1. Be3F9KZn [#188]: r²SCAN+rVV10 density 2.83 g/cm³, energy above competing phases -6 meV/atom, cohesive energy 4.89 eV/atom